crystal, symmetry, case, experimental value, method, result
HgCuAgGeTe₄, "I-4, tetragonal", temperature: 300, -, HSE, "lattice contribution to the thermal conductivity at 300 K, maximum over all directions (Boltzmann transport, HSE06) 1.39 W/m·K; orientation-averaged phonon thermal conductivity at 300 K excluding phonon-isotope scattering (BTE with the HSE06 hybrid functional) 1.38 W/m·K; relative weight of the four-phonon channel in the scattering of phonons that carry heat, from HSE06-based Boltzmann transport at 300 K 20.9 %; cutoff MFP giving half of the total lattice thermal conductivity at 300 K by the BTE with the HSE06 hybrid functional 121.4 nm; phonon thermal conductivity along a at 300 K from the BTE with HSE06 force constants 1.36 W/m·K; κ_lat along the b axis at 300 K from the phonon Boltzmann equation in HSE06 1.36 W/m·K"
MnBiS₂Cl, "Pnma, orthorhombic", -, -, r²SCAN, volumetric mass density 5.34 g/cm^3; energy relative to competing phases -19 meV/atom; E_coh 3.49 eV/atom
CsSbS2, P21/c, (110) surface, -, r2SCAN+rVV10, surface energy σ 0.24 J/m²
Y₂SeO₆, "P2₁2₁2₁, orthorhombic", -, -, r²SCAN, "κ_lat along the a axis at 300 K from the phonon Boltzmann equation in r2SCAN 4.96 W/m·K; r2SCAN lattice thermal conductivity κ_L in the b direction at 300 K from the phonon Boltzmann equation 5.13 W/m·K; κ_L,c(300 K) from DFT (r2SCAN) + phonon BTE 5.10 W/m·K; cutoff MFP giving half of the total lattice thermal conductivity at 300 K by the BTE with the r2SCAN meta-GGA 52.5 nm; r2SCAN-BTE orientationally averaged lattice thermal conductivity at 300 K in the isotopically pure limit 5.09 W/m·K; τ_4ph⁻¹/τ_tot⁻¹ for heat-carrying modes (r2SCAN-BTE, T = 300 K) 2.8 %"
Cu4HfTe4, I-42m, -, -, HSEsol, heat of formation -0.45 eV/atom
Ti₄MgC₃, "R-3m, rhombohedral", (0001)-oriented surface, -, r²SCAN, surface energy σ 1.45 J/m²
HfSc₂N, "P6₃/mmc, hexagonal", -, -, r²SCAN, V/N 17.4 Å^3/atom
GaN, -, -, "density 6.095 g/cm³, cohesive energy 4.64 eV per atom (wurtzite)", r²SCAN, volumetric mass density 6.11 g/cm^3; energy relative to competing phases -646 meV/atom; E_coh 4.47 eV/atom
HgMg₂, "Pnma, orthorhombic", (0 1 3)-oriented surface, -, r2SCAN+rVV10, surface energy σ 0.83 J/m²
LaSbO₄, "Pbcn, orthorhombic", -, -, Boltzmann equation in r2SCAN, "off-diagonal share of the lattice thermal conductivity at 300 K from r2SCAN Boltzmann transport 10.58 %; max-to-min anisotropy ratio of the phonon thermal conductivity at 300 K from r²SCAN BTE calculations 1.53; worst-direction phonon thermal conductivity k_ph at 300 K (Boltzmann transport, r2SCAN) 2.23 W/m·K; ⟨Γ/ω⟩ (phonon BTE, r2SCAN, 300 K) 1.74 %; average lattice thermal conductivity at 300 K (r2SCAN) 2.81 W/m·K"
PrLiAs, "P4/nmm, tetragonal", -, -, r²SCAN, volumetric mass density 5.72 g/cm^3; energy relative to competing phases 1 meV/atom; N(E_F) 0.37 per eV per atom
Ge2VO6, C2/c, -, -, r2SCAN+U, min. optical phonon freq. 74 cm-1
AuY₄Te₃, "R-3m, rhombohedral", temperature: 300, -, r2SCAN+rVV10, "τ_4ph⁻¹/τ_tot⁻¹ for heat-carrying modes (r2SCAN-BTE, T = 300 K) 11.3 %; cutoff MFP giving half of the total lattice thermal conductivity at 300 K by the BTE with the r2SCAN meta-GGA 25.4 nm; isotope effect P = κ_pure/κ_nat − 1 on the lattice thermal conductivity at 300 K in vdW-corrected r2SCAN 0.52 %"
W₃Sr₅O₁₄, "Cc, monoclinic", -, -, HSE, electronic dielectric constant 3.84; lowest zone-centre optical mode frequency 43 cm-1; maximum zone-center phonon frequency with LO-TO splitting 977 cm-1
ZnCa₄O₅, "I4, tetragonal", -, -, ensemble Monte Carlo (on r2SCAN's valleys corrected by HSE06), transient electron drift velocity averaged over the initial 50 nm at 300 kV/cm 1.05 10⁷ cm/s; electron drift velocity at 300 kV/cm 1.08 10⁷ cm/s
CrAuO₄, "P-1, triclinic", -, -, r2SCAN+U, heat of formation -1.00 eV/atom